Computed values

| Formula | Symmetry | Case | Method | Remark | Result |
|---|---|---|---|---|---|
| Ti4C3Ge | P63/mmc | In substituting for Ge, 25% In | GGA-PBEsol | - | density of states within about 0.4 eV of the Fermi level 0.280 states/eV per atom |
| Sc₂AlSe | No. 166 | - | DFT-LDA | - | density of states within about 0.4 eV of the Fermi level 0.443 states/eV per atom |
| Heusler ZrAu₂In | No. 225 | Pt atom occupying an Au lattice site, 1 out of 16 | HSE06 hybrid DFT | - | density of states within about 0.4 eV of the Fermi level 0.243 states/eV per atom |
| Ba2Pd4AuGe3 | P-4m2 | neutral Pd-on-Ge antisite (4-fold site), 30-atom cell | N12 | - | density of states within about 0.4 eV of the Fermi level 0.504 states/eV per atom |
| Fe₃Ir₈ | No. 12 | - | r2SCAN meta-GGA | - | density of states within about 0.4 eV of the Fermi level 0.761 states/eV per atom; spin polarisation near the Fermi level 0.09 %; largest spin moment on one atom 3.083 μB |
| AgInSe₂ | No. 166 | Te atom occupying a Se lattice site, 1 out of 26 | r2SCAN meta-GGA | - | density of states within about 0.4 eV of the Fermi level 0.305 states/eV per atom |
| Ca2AgGa3Al4 | P-4m2 | neutral Al interstitial, 30-atom cell | HISS | - | density of states within about 0.4 eV of the Fermi level 0.188 states/eV per atom |
| Ti₂V₁₃W₁₂ | No. 8 | large pair separation | optB86b-vdW | - | density of states within about 0.4 eV of the Fermi level 1.094 states/eV per atom |
| Mg₄Pt₂Ag | No. 166 | neutral interstitial Ag, supercell of 28 atoms | r2SCAN+SOC | - | density of states within about 0.4 eV of the Fermi level 0.322 states/eV per atom |
| Mg4As2N | Fmmm | - | r2SCAN meta-GGA | - | density of states within about 0.4 eV of the Fermi level 0.473 states/eV per atom |
| Ba2Sr3Ca4 | C2/m | neutral Ca vacancy (next to 2 Ba, 4 Ca and 6 Sr), 36-atom cell | r2SCAN meta-GGA | - | density of states within about 0.4 eV of the Fermi level 1.316 states/eV per atom |
| Hf₂In₄Ga | No. 127 | - | r2SCAN meta-GGA | - | density of states within about 0.4 eV of the Fermi level 0.449 states/eV per atom |
| BaIrPtGa₂ | No. 129 | neutral Pt antisite on the Ir site, supercell of 30 atoms | MVS | - | density of states within about 0.4 eV of the Fermi level 0.409 states/eV per atom |
| Au₃Zn₅Cu₃ | No. 8 | - | HSE06 hybrid DFT | - | density of states within about 0.4 eV of the Fermi level 0.219 states/eV per atom; energy of mixing from Au3Cu8 and Au3Zn8 in the C2/m structure -63.83 meV/atom |
| Cd₂OTe | No. 122 | neutral Cd vacancy defect, supercell of 32 atoms | GGA-PBEsol | - | density of states within about 0.4 eV of the Fermi level 0.217 states/eV per atom |
| La₂Ir₄CuAs₃ | No. 115 | neutral As vacancy defect (4-fold site), supercell of 40 atoms | N12 | - | density of states within about 0.4 eV of the Fermi level 0.546 states/eV per atom |
| ordered SrPd₂Ga₁.₅Al₀.₅ | No. 115 | - | rVV10 | - | density of states within about 0.4 eV of the Fermi level 0.532 states/eV per atom |
| ScHfAg | No. 62 | - | r2SCAN+SOC | - | density of states within about 0.4 eV of the Fermi level 1.007 states/eV per atom |
| Cu3SbSe4 | I-42m | Ru substituting for Sb, 1 in 4 | GGA-PBEsol | - | density of states within about 0.4 eV of the Fermi level 0.424 states/eV per atom |
| BaCa₄Mg | No. 123 | Pb atom occupying a Mg lattice site, 1 out of 4 | HSE06 hybrid DFT | - | density of states within about 0.4 eV of the Fermi level 0.819 states/eV per atom |
| CeAgCd₂ | No. 225 | neutral Ag antisite on the Cd site, supercell of 32 atoms | GGA-PBEsol | - | density of states within about 0.4 eV of the Fermi level 2.457 states/eV per atom; spin polarisation near the Fermi level 54.86 %; largest spin moment on one atom 0.663 μB |
| W₃VS₄Te₄ | No. 156 | - | MGGAC | doubtful | density of states within about 0.4 eV of the Fermi level 0.151 states/eV per atom |
| Y₄Co₃Zn | No. 25 | neutral Y vacancy defect (next to 5 Co and 2 Zn), supercell of 32 atoms | GGA-PBEsol | doubtful: it relaxed to a cell whose proportions differ from the given one's by over 8% | density of states within about 0.4 eV of the Fermi level 0.998 states/eV per atom; spin polarisation near the Fermi level -12.39 %; net spin moment of the cell 4.855 μB; largest spin moment on one atom 0.809 μB |
| Ti₂Ni | No. 140 | - | r2SCAN meta-GGA | - | density of states within about 0.4 eV of the Fermi level 1.413 states/eV per atom |